PBEsol+D3(BJ) gives Cu2ZnSnSe2Te2 in Fmm2 a density of states within about 0.2 eV of the Fermi level of 0.119 states/eV per atom.
PBEsol gives Ru2Ga3 in I4/mmm (lattice fixed to that of Ru2Al3) a density of states within about 0.2 eV of the Fermi level of 0.455 states/eV per atom, a Drude plasma energy (mean over directions) of 4.524 eV, a Drude plasma energy (in the basal plane) of 4.864 eV, a Drude plasma energy (along c) of 3.750 eV, a resistivity times mean free path, ρλ (mean over directions) of 13.29 10⁻¹⁶ Ω m² and a resistivity times mean free path, ρλ (in the basal plane) of 11.72 10⁻¹⁶ Ω m².